## BiCu2Na4Rb6Sb3 in #166
HSE06 results
calculated band gap: 1.2 eV

## Hg2Sc7B12 in #164
r2SCAN results
calculated band gap: 0.0 eV

## RuZr3Ba24O31S in #99
HSE06 results
calculated band gap: 2.5 eV

## Heusler ScCu2Ga in Fm-3m
r2SCAN results
calculated band gap: 0.0 eV

## Sc5Hf3Hg3B12Bi in #156
r2SCAN results
calculated band gap: 0.0 eV

## In2P3N7 in P-421m
HSE06 results
calculated band gap: 2.9 eV

## CdMgAg2I6 in #146
HSE06 results
calculated band gap: 3.1 eV

## HfHgO3 in #11
HSE06 results
calculated band gap: 3.9 eV

## ScLiSiO4 in #62
DD-r2SCANH results
calculated band gap: 8.4 eV

## Bi2SrO6 in #162
HSE06+D3 results
calculated band gap: 3.0 eV
experimental value: optical gap 2.0 eV (diffuse reflectance)

## Mn5Si3B in #189
r2SCAN results
calculated band gap: 0.0 eV

## GaSnF7 in Imma
HSE06 results
calculated band gap: 6.7 eV